At the rigid-ion Morse (force field) level, Ba2SrSn3O9 [P-3m1] shows a transverse acoustic velocity vT in polycrystalline form of 3.651 km/s and a Debye temperature ΘD from the average sound velocity of 502.6 K. According to PBE, MgCdZn4O6 [Cm] has a transverse acoustic velocity vT in polycrystalline form of 2.628 km/s and a Debye temperature ΘD from the average sound velocity of 374.9 K. At the PBE level, In3Al3AsP2Bi3 [Cm] shows a transverse acoustic velocity vT in polycrystalline form of 2.080 km/s and a Debye temperature ΘD from the average sound velocity of 221.6 K. According to MACE-MPA-0 (machine-learned potential), ordered MgHf0.5Zr0.5O3 [R3, #146] has a transverse acoustic velocity vT in polycrystalline form of 3.522 km/s and a Debye temperature ΘD from the average sound velocity of 511.4 K. At the SevenNet-l3i5 (machine-learned potential) level, IrRuRh3NiAl6 [Fmmm] shows a transverse acoustic velocity vT in polycrystalline form of 2.576 km/s and a Debye temperature ΘD from the average sound velocity of 364.1 K. According to MACE-MPA-0 (machine-learned potential), Al5InWO12 [P1, #1] has a transverse acoustic velocity vT in polycrystalline form of 3.825 km/s and a Debye temperature ΘD from the average sound velocity of 591.6 K. According to PET-MAD-S 1.6 (machine-learned potential), In4AsPN2 [P-42m, #111] has a transverse acoustic velocity vT in polycrystalline form of 2.418 km/s and a Debye temperature ΘD from the average sound velocity of 293.7 K. At the PET-OMat-S (machine-learned potential) level, Sc6B2TlSn [Fm-3m, #225] shows a transverse acoustic velocity vT in polycrystalline form of 3.516 km/s and a Debye temperature ΘD from the average sound velocity of 423.2 K. At the Tersoff (force field) level, SiC3 [Imm2] shows a transverse acoustic velocity vT in polycrystalline form of 11.77 km/s and a Debye temperature ΘD from the average sound velocity of 1904 K. At the PET-OMat-S (machine-learned potential) level, ordered PtSi0.25Ge0.75 [Pm, #6] shows a transverse acoustic velocity vT in polycrystalline form of 1.857 km/s and a Debye temperature ΘD from the average sound velocity of 244.9 K. At the PET-OMat-S (machine-learned potential) level, ordered In0.5Ga0.25Al0.25As0.5P0.5 [Pmm2, #25] shows a transverse acoustic velocity vT in polycrystalline form of 2.750 km/s and a Debye temperature ΘD from the average sound velocity of 311.7 K. At the SevenNet-l3i5 (machine-learned potential) level, ordered Ta0.5Nb0.5MoIr2Si2 [Pm, #6] shows a transverse acoustic velocity vT in polycrystalline form of 2.198 km/s and a Debye temperature ΘD from the average sound velocity of 301.0 K.